Simulation summary

HISS+SOC run on Si₂S₃ in R3̄m, rhombohedral finished: calculated band gap = 0.00 eV
MS-B86bl run on Ba₃Ti₂Te₆ in I4/mmm, tetragonal (remark: doubtful: it includes the strain energy of another functional's geometry) finished: heat of formation = -1.22 eV atom⁻¹
PBEsol run on MoPtAl₂ in P4/mmm, tetragonal finished: heat of formation = -0.57 eV atom⁻¹
r2SCAN run on BeAu₂I₃Br in Cm, monoclinic finished: n_∞ (orientational average) = 2.176
LAK run on Al₅Zn in P6̄m2, hexagonal finished: calculated band gap = 0.00 eV
TM run on WMoSi4C6 in P3m1 finished: D(E) averaged from about 0.4 eV below to about 0.4 eV above E_F = 0.328 states/eV per atom
PBEsol run on Cd₆Zn₂SSe₇ in P3m1, trigonal, (0001) in-plane biaxial strain of +3% finished: calculated band gap = 0.63 eV
HSE06 run on Co₂AuCu in P4/mmm, tetragonal finished: K_0 = 132 GPa
HSE06 run on AuNiO₂ in R3̄m, rhombohedral finished: volume per atom = 11.5 Å³ per atom
PET-OMat-S (machine-learned potential) run on Li₂MgBr₃Cl in Amm2, orthorhombic finished: transverse sound velocity v_t of the polycrystalline aggregate = 2.050 km/s, Debye temperature derived from elastic moduli = 236.8 K
r2SCAN run on CaMgLaAg in F-43m finished: volume per atom = 28.5 Å³ per atom
PET-OMAD-S (machine-learned potential) run on MgNbPd6 in P4/mmm finished: K_0 = 167 GPa
PET-OMAD-S (machine-learned potential) run on TiVC₂ in P4/mmm, tetragonal finished: volume per atom = 9.3 Å³ per atom
PET-MAD-S 1.6 (machine-learned potential) run on Mg₂Hg₂Te₃Se in Fmm2, orthorhombic finished: transverse sound velocity v_t of the polycrystalline aggregate = 1.526 km/s, Debye temperature derived from elastic moduli = 159.4 K
PET-MAD-S 1.6 (machine-learned potential) run on K₂Na₂Mg₃ZnP₄ in Fmm2, orthorhombic finished: volume per atom = 22.6 Å³ per atom
LAK run on RuPdAl₂ in P4/mmm, tetragonal (remark: doubtful: it includes the strain energy of another functional's geometry) finished: enthalpy of mixing ΔH_mix from the Pm3̄m end members PdAl and RuAl = -95.83 meV per atom